Calculated properties

the reaction CuH* + H* → Cu* + H2* on Al/Cu-terminated θ-CuAl2(101) was studied in rev-vdW-DF2 (remark: the saddle is only one stage's, and another may be higher; DFT didn't follow the whole path), where its Cu-H distance in the transition state (breaking bond) equals 1.53 Å, its H-H distance in the transition state (forming bond) equals 1.42 Å, its magnitude of the transition state's imaginary frequency (rigid slab) equals 972 cm-1, its net Bader charge on the adsorbate in the transition state equals -1.25 e and its zero-point correction to the forward barrier equals -0.07 eV.